Calculated properties

ωB97M-V/SMD//B3LYP-D4 predicts that the aqueous cleavage of the Si-O bond of Si(CH(CH3)2)(OH)2-OSiH3 (a cluster model of a low-k film or a silane's monolayer) by HF with H3O⁺ (3 additional explicit water molecules, 1 M preassociated etchant, associative pathway) (remark: this method missed its lab check) has a ΔEel(separated reactants → reactant complex) of -42.8 kJ mol⁻¹, a ΔE_elec of TS1 (Si–F formation, 2 H transfers) vs. separated reactants of -0.8 kJ mol⁻¹, an electronic energy change from the separated reactants to the first intermediate (adduct) of -53.7 kJ mol⁻¹, an Eel(TS2, H transfer) − Eel(separated reactants) of -15.7 kJ mol⁻¹, an electronic energy change on forming the second intermediate (an adduct) from the isolated reactants of -26.4 kJ mol⁻¹ and a ΔE(TS3, H transfer) relative to isolated reactants of -24.7 kJ mol⁻¹.
ωB97M-V/SMD//B3LYP-D4 gives Si-Si dimer bond cleavage by aqueous HF2⁻ at SiF-Si in the H-terminated nine-atom Si(100) cage cluster model of silicon (with 3 extra explicit water molecules and 1 M etchant, via an associative route) (remark: this method missed its lab check) a ΔEel(separated reactants → reactant complex) of -23.0 kJ mol⁻¹, an electronic energy of the first transition state (Si-F bond formation) relative to the separated reactants of -16.5 kJ mol⁻¹, an electronic energy change from the separated reactants to the first intermediate (adduct) of -34.0 kJ mol⁻¹, an electronic energy of TS2 (Si–Si bond cleavage) relative to separated reactants of -24.1 kJ mol⁻¹, an electronic energy ΔE of intermediate 2 (after bond scission, with a new group bound to the centre) referenced to the free reactants of -21.8 kJ mol⁻¹ and an electronic energy of the third transition state relative to the separated reactants (Si-O forms and 2 H transfers) of 8.5 kJ/mol.
ωB97M-V/SMD//B3LYP-D4 gives the aqueous cleavage of the Si-Si bond of Si(OH)F2-SiH3 (a cluster model of silicon) by OH⁻ (3 further explicit waters, etchant at 1 mol/L, associative path) (remark: this method missed its lab check) a ΔEel(separated reactants → reactant complex) of -102.5 kJ mol⁻¹, a ΔE_elec of TS1 (Si–O formation, 2 H transfers) vs. separated reactants of -55.7 kJ mol⁻¹, a ΔEel(separated reactants → intermediate adduct) of -132.2 kJ mol⁻¹, an electronic energy of the second transition state relative to the separated reactants (Si-Si breaks and H transfer) of -70.7 kJ/mol and an electronic energy of the post-reactive complex measured from the reactants at infinite separation of -240.0 kJ mol⁻¹.
ωB97M-V/SMD//B3LYP-D4 predicts that the aqueous HF2⁻ etch step on SiN_x (cage cluster Si4(NH)6, Si-N bond broken at corner SiF-NH, other corners H-passivated) (with 3 extra explicit water molecules and 1 M etchant, via an associative route) (remark: this method missed its lab check) has a ΔEel(separated reactants → reactant complex) of -31.5 kJ mol⁻¹, an electronic energy of the first transition state (Si–F bond formation with hydrogen transfer) with respect to the isolated reactants of -19.4 kJ mol⁻¹, an electronic energy change from the separated reactants to the first intermediate (adduct) of -97.0 kJ mol⁻¹, an electronic energy change on forming the second intermediate (an adduct) from the isolated reactants of -104.4 kJ mol⁻¹, an electronic energy of TS2 (Si-N bond cleavage) relative to the separated reactants of -96.5 kJ mol⁻¹ and an electronic energy of the post-reactive complex measured from the reactants at infinite separation of -172.4 kJ mol⁻¹.
ωB97M-V/SMD//B3LYP-D4 gives the reaction of HF with SiH2F–GeH3 (model compound for SiGe) that cleaves the Si–Ge linkage in aqueous solution (with 3 extra explicit water molecules and 1 M etchant, via an associative route) (remark: this method missed its lab check) a ΔEel(separated reactants → reactant complex) of -23.0 kJ mol⁻¹, an electronic energy of the first transition state (Si–F bond formation with hydrogen transfer) with respect to the isolated reactants of -20.2 kJ mol⁻¹, an electronic energy change from the separated reactants to the first intermediate (adduct) of -29.2 kJ mol⁻¹, an electronic energy of TS2 (Si-Ge bond cleavage) relative to the separated reactants of 21.6 kJ mol⁻¹, an electronic energy ΔE of intermediate 2 (after bond scission, with a new group bound to the centre) referenced to the free reactants of 14.1 kJ mol⁻¹ and an electronic energy of the third transition state (2 hydrogen transfers) with respect to the isolated reactants of 25.1 kJ mol⁻¹.
ωB97M-V/SMD//B3LYP-D4 gives the GeH2F-GeH3 + CH3COOOH reaction (aqueous Ge-Ge oxidation, cluster model of Ge) (explicit solvation by 3 extra waters, 1 molar etchant, oxidation in more than one elementary step) (remark: this method missed its lab check) a ΔEel(separated reactants → reactant complex) of -33.4 kJ mol⁻¹, a ΔE_elec of TS1 (Ge–O formation, 2 H transfers) vs. separated reactants of 5.0 kJ mol⁻¹, a ΔEel(separated reactants → intermediate adduct) of 0.3 kJ mol⁻¹ and an electronic energy of the post-reactive complex measured from the reactants at infinite separation of -414.0 kJ mol⁻¹.
ωB97M-V/SMD//B3LYP-D4 gives the aqueous cleavage of the Si-O bond of Si(OH)3-OAs(OH)2 (a cluster model of arsenic-doped oxide) by acid hydrolysis with H3O⁺ (with 3 extra explicit water molecules and 1 M etchant, via an associative route) (remark: this method missed its lab check; probably too high, as the hydronium must stay beside the bond) a ΔEel(separated reactants → reactant complex) of -51.3 kJ mol⁻¹, an electronic energy of the first transition state (Si–O bond formation with hydrogen transfer) with respect to the isolated reactants of 1.8 kJ mol⁻¹, a ΔEel(separated reactants → intermediate adduct) of -0.9 kJ mol⁻¹, an electronic energy of TS2 (Si-O bond cleavage and H transfer) relative to the separated reactants of 8.6 kJ mol⁻¹ and an electronic energy of the post-reactive complex measured from the reactants at infinite separation of -42.8 kJ mol⁻¹.
ωB97M-V/SMD//B3LYP-D4 gives the splitting of the Si–O bond of SiF3-OB(OH)2 (a molecular model of borosilicate glass) on reaction with H3PO4 in water (with 3 extra explicit water molecules and 1 M etchant, via an associative route) (remark: this method missed its lab check) a ΔEel(separated reactants → reactant complex) of -35.1 kJ mol⁻¹, an electronic energy of the first transition state (Si-O bond formation) relative to the separated reactants of -41.6 kJ mol⁻¹, an electronic energy change from the separated reactants to the first intermediate (adduct) of -58.7 kJ mol⁻¹, an electronic energy of the second transition state relative to the separated reactants (Si-O forms and H transfer) of -40.9 kJ/mol, an electronic energy change on forming the second intermediate (an adduct) from the isolated reactants of -69.6 kJ mol⁻¹ and a ΔE(TS3, H transfer) relative to isolated reactants of -59.6 kJ mol⁻¹.
ωB97M-V/SMD//B3LYP-D4 predicts that the oxidative attack of H2SO5 on the Si–Si bond of Si(SiH3)F2–SiH3 (a cluster representing silicon) in water (3 more explicit waters, c(etchant) = 1 mol/L, etchant preassembled, oxidation in multiple steps) (remark: this method missed its lab check; a structure keeps a stray imaginary mode) has a ΔEel(separated reactants → reactant complex) of -30.6 kJ mol⁻¹.
ωB97M-V/SMD//B3LYP-D4 gives the Ge–Si oxidation reaction between HO2⁻ and the Ge(OH)3–SiH3 molecular cluster model of SiGe in aqueous solution (explicit solvation by 3 extra waters, 1 molar etchant, oxidation in more than one elementary step) (remark: this method missed its lab check) a ΔEel(separated reactants → reactant complex) of -61.1 kJ mol⁻¹, an electronic energy of the first transition state (Si-O bond formation) relative to the separated reactants of -55.5 kJ mol⁻¹, an electronic energy of the first intermediate relative to the separated reactants (with the bond whole) of -77.0 kJ/mol, an electronic energy of TS2 (Ge-Si bond cleavage) relative to the separated reactants of -64.3 kJ mol⁻¹, an electronic energy of the second intermediate relative to the separated reactants (with the bond broken and nothing in its place) of -124.6 kJ/mol and an electronic energy of the third transition state relative to the separated reactants (Si-O forms and H transfer) of -82.8 kJ/mol.
ωB97M-V/SMD//B3LYP-D4 predicts that the aqueous cleavage of the Ta-O bond of TaO(OH)2-OTaO(OH)2 (a cluster model of Ta2O5) by HF with H3O⁺ (3 further explicit waters, etchant at 1 mol/L, its parts already together, a path on which the metal first binds the new group) (remark: this method missed its lab check; includes the metal's uptake of water; the metal may hold too few waters; forms with a further bridge, which can be much lower, were left out) has a ΔEel(separated reactants → reactant complex) of -174.8 kJ mol⁻¹, an electronic energy of the first transition state (Ta-F bond formation) relative to the separated reactants of -163.5 kJ mol⁻¹, an electronic energy of intermediate I1 (bond retained, non-aqua ligand newly attached to the metal) measured from the separated-reactant limit of -239.4 kJ mol⁻¹, an electronic energy of the second transition state (2 hydrogen transfers) with respect to the isolated reactants of -178.0 kJ mol⁻¹, an electronic energy change from separated reactants to the second intermediate, in which the metal has gained a ligand other than water and the bond is still intact of -209.7 kJ mol⁻¹ and a relative electronic energy of TS3 (Ta-O scission, separated reactants set to zero) of -169.0 kJ mol⁻¹.
ωB97M-V/SMD//B3LYP-D4 predicts that Si-Si scission by H2O(l) (Si model cluster: Si(OH)3-SiH3) (associative reaction in pure water with 4 more waters included explicitly) (remark: this method missed its lab check) has a ΔEel(separated reactants → reactant complex) of -45.3 kJ mol⁻¹, an electronic energy of the first transition state (Si-O bond formation) relative to the separated reactants of -9.3 kJ mol⁻¹, a ΔEel(separated reactants → intermediate adduct) of -10.2 kJ mol⁻¹, an electronic energy of the second transition state relative to the separated reactants (Si-Si breaks and 2 H transfers) of 37.1 kJ/mol and an electronic energy of the post-reactive complex measured from the reactants at infinite separation of -148.2 kJ mol⁻¹.
ωB97M-V/SMD//B3LYP-D4 predicts that the aqueous cleavage of the Si-O bond of Si(NH2)2(OH)-OSiH3 (a cluster model of silicon oxynitride) by HF with H3O⁺ (3 further explicit waters, etchant at 1 mol/L, its parts already together, associative path) (remark: this method missed its lab check) has a ΔEel(separated reactants → reactant complex) of -89.8 kJ mol⁻¹, a ΔE_elec of TS1 (Si–F formation, 2 H transfers) vs. separated reactants of -88.3 kJ mol⁻¹, an electronic energy change from the separated reactants to the first intermediate (adduct) of -148.5 kJ mol⁻¹, an electronic energy of the second transition state (2 hydrogen transfers) with respect to the isolated reactants of -137.5 kJ mol⁻¹, an electronic energy change on forming the second intermediate (an adduct) from the isolated reactants of -191.6 kJ mol⁻¹ and an Eel(TS3, Si–O forming) − Eel(separated reactants) of -170.2 kJ mol⁻¹.
ωB97M-V/SMD//B3LYP-D4 gives the silicon nitride wet-etch step in which aqueous HF with acetic acid breaks the Si-N bond of the model cluster Si(OH)3-NH2 (3 additional explicit water molecules, 1 M preassociated etchant, associative pathway) (remark: this method missed its lab check) a ΔEel(separated reactants → reactant complex) of -74.2 kJ mol⁻¹, an electronic energy of the first transition state (Si-F bond formation) relative to the separated reactants of -63.5 kJ mol⁻¹, a ΔEel(separated reactants → intermediate adduct) of -125.0 kJ mol⁻¹, an electronic energy of TS2 (Si-N bond cleavage) relative to the separated reactants of -97.0 kJ mol⁻¹ and an electronic energy of the post-reactive complex measured from the reactants at infinite separation of -149.2 kJ mol⁻¹.
ωB97M-V/SMD//B3LYP-D4 gives the rupture by HF in an aqueous medium of the germanium-germanium bond in the Ge(GeH3)(SiH3)(OH)-GeH3 cluster used to model SiGe (direct reaction in 1 M etchant without forming an adduct, 3 extra explicit solvent waters) (remark: this method missed its lab check) a ΔEel(separated reactants → reactant complex) of -37.9 kJ mol⁻¹, an electronic energy of the transition state relative to the separated reactants (Ge-F forms, Ge-Ge breaks and 2 H transfers) of 89.7 kJ/mol and an electronic energy of the post-reactive complex measured from the reactants at infinite separation of -42.7 kJ mol⁻¹.
ωB97M-V/SMD//B3LYP-D4 gives Si-O bond breaking by acid hydrolysis (H3O⁺, aqueous) in the Si(OH)2F-OSiH3 cluster model of SiO2 (with 3 extra explicit water molecules and 1 M etchant, via an associative route) (remark: this method missed its lab check; probably too high, as the hydronium must stay beside the bond) a ΔEel(separated reactants → reactant complex) of -42.1 kJ mol⁻¹, an electronic energy of the first transition state (Si-O bond formation) relative to the separated reactants of -16.0 kJ mol⁻¹, an electronic energy change from the separated reactants to the first intermediate (adduct) of -20.6 kJ mol⁻¹, an electronic energy of the second transition state (2 hydrogen transfers) with respect to the isolated reactants of 11.6 kJ mol⁻¹, an electronic energy change on forming the second intermediate (an adduct) from the isolated reactants of -2.7 kJ mol⁻¹ and a relative electronic energy of TS3 (Si-O scission, separated reactants set to zero) of 0.3 kJ mol⁻¹.
ωB97M-V/SMD//B3LYP-D4 gives the aqueous oxidation of the Ge-H bond of GeH(SiH3)(OH)-H (a cluster model of SiGe) by H2O2 (3 further explicit waters, etchant at 1 mol/L, one-step oxidation) (remark: this method missed its lab check) a ΔEel(separated reactants → reactant complex) of -31.9 kJ mol⁻¹ and an electronic energy of the post-reactive complex measured from the reactants at infinite separation of -423.2 kJ mol⁻¹.
ωB97M-V/SMD//B3LYP-D4 gives the aqueous cleavage of the Si-O bond of Si(CH3)3-OSi(OH)3 (a cluster model of a silylated oxide or low-k film) by H3PO4 (direct reaction in 1 M etchant without forming an adduct, 3 extra explicit solvent waters) (remark: this method missed its lab check) a ΔEel(separated reactants → reactant complex) of -58.6 kJ mol⁻¹, an electronic energy of the transition state relative to the separated reactants (Si-O forms, Si-O breaks and H transfer) of 40.6 kJ/mol and an electronic energy of the post-reactive complex measured from the reactants at infinite separation of -55.8 kJ mol⁻¹.
ωB97M-V/SMD//B3LYP-D4 gives the aqueous cleavage of the As-O bond of As(OH)2-OAs(OH)2 (a cluster model of the native oxide of a III-V compound of As) by HCl (3 further explicit waters, etchant at 1 mol/L, its parts already together, direct path with no adduct) (remark: this method missed its lab check) a ΔEel(separated reactants → reactant complex) of -52.3 kJ mol⁻¹, an electronic energy of the transition state relative to the separated reactants (As-Cl forms, As-O breaks and H transfer) of 10.0 kJ/mol and an electronic energy of the post-reactive complex measured from the reactants at infinite separation of -40.7 kJ mol⁻¹.
ωB97M-V/SMD//B3LYP-D4 gives the aqueous cleavage of the Hf-O bond of Hf(OH)3-OAl(OH)2(H2O) (a cluster model of doped or mixed HfO2) by HCl (route starting with metal binding of the new group, in 1 M pre-associated etchant with 3 extra explicit solvent waters) (remark: this method missed its lab check; includes the metal's uptake of water; the metal may hold too few waters; forms with a further bridge, which can be much lower, were left out) a ΔEel(separated reactants → reactant complex) of -174.9 kJ mol⁻¹, an electronic energy of the first transition state (Hf-Cl bond formation) relative to the separated reactants of -146.3 kJ mol⁻¹, an Eel(intermediate) − Eel(separated reactants) with the bond intact and a new non-H2O ligand on the metal of -177.0 kJ mol⁻¹, an electronic energy of TS2 (Hf-O bond cleavage) relative to the separated reactants of -137.4 kJ mol⁻¹ and an electronic energy of the post-reactive complex measured from the reactants at infinite separation of -165.3 kJ mol⁻¹.
ωB97M-V/SMD//B3LYP-D4 gives the aqueous cleavage of the Si-O bond of Si(OH)-O at a corner of the cage Si4O6, whose other corners bear H (a cluster model of SiO2) by HF with H3O⁺ (3 additional explicit water molecules, 1 M preassociated etchant, associative pathway) (remark: this method missed its lab check) a ΔEel(separated reactants → reactant complex) of -37.2 kJ mol⁻¹, an electronic energy of the first transition state (Si–F bond formation with hydrogen transfer) with respect to the isolated reactants of -18.9 kJ mol⁻¹, a ΔEel(separated reactants → intermediate adduct) of -45.1 kJ mol⁻¹, an electronic energy of TS2 (Si-O bond cleavage and H transfer) relative to the separated reactants of -25.3 kJ mol⁻¹ and an electronic energy of the post-reactive complex measured from the reactants at infinite separation of -126.5 kJ mol⁻¹.
ωB97M-V/SMD//B3LYP-D4 predicts that the aqueous cleavage of the Zn-O bond of Zn(OH)(H2O)2-OGa(OH)2(H2O) (a cluster model of an oxide of In, Ga, Zn or Sn, such as IGZO or ITO) by H2O2 (keeping its O-O bond) (3 added explicit waters, c(etchant) = 1 mol/L, via initial addition of the new group to the metal) (remark: this method missed its lab check; includes the metal's uptake of water; the metal may hold too few waters; forms with a further bridge, which can be much lower, were left out) has a ΔEel(separated reactants → reactant complex) of -73.8 kJ mol⁻¹, a ΔE_elec of TS1 (Zn–O formation, 2 H transfers) vs. separated reactants of -36.9 kJ mol⁻¹, an Eel(intermediate) − Eel(separated reactants) with the bond intact and a new non-H2O ligand on the metal of -75.5 kJ mol⁻¹, an electronic energy of TS2 (Zn-O bond cleavage) relative to the separated reactants of -50.7 kJ mol⁻¹ and an electronic energy of the post-reactive complex measured from the reactants at infinite separation of -53.1 kJ mol⁻¹.
ωB97M-V/SMD//B3LYP-D4 predicts that Si–Si bond breaking by HF attack on Si(SiH3)2(OH)-SiH3 in water (cluster model for Si) (with 4 extra explicit water molecules and 1 M etchant, via an associative route) (remark: this method missed its lab check) has a ΔEel(separated reactants → reactant complex) of -36.1 kJ mol⁻¹, an electronic energy of the first transition state (Si-F bond formation) relative to the separated reactants of 1.1 kJ mol⁻¹, an electronic energy change from the separated reactants to the first intermediate (adduct) of -7.7 kJ mol⁻¹, an electronic energy of TS2 (Si–Si bond cleavage) relative to separated reactants of 23.6 kJ mol⁻¹, an electronic energy ΔE of intermediate 2 (after bond scission, with a new group bound to the centre) referenced to the free reactants of 27.4 kJ mol⁻¹ and a ΔE(TS3, H transfer) relative to isolated reactants of 36.3 kJ mol⁻¹.
ωB97M-V/SMD//B3LYP-D4 predicts that the Si(NH2)2(OH)-NHSiH3 + H3O⁺ acid hydrolysis reaction in water (Si–N cleavage, silicon nitride cluster model) (with 3 extra explicit water molecules and 1 M etchant, via an associative route) (remark: this method missed its lab check) has a ΔEel(separated reactants → reactant complex) of -88.6 kJ mol⁻¹, an electronic energy of the first transition state (Si-O bond formation) relative to the separated reactants of -78.9 kJ mol⁻¹, an electronic energy change from the separated reactants to the first intermediate (adduct) of -100.4 kJ mol⁻¹, an electronic energy of the second transition state (3 hydrogen transfers) with respect to the isolated reactants of -74.8 kJ mol⁻¹, an electronic energy change on forming the second intermediate (an adduct) from the isolated reactants of -153.4 kJ mol⁻¹ and an Eel(TS3, Si–O forming) − Eel(separated reactants) of -107.7 kJ mol⁻¹.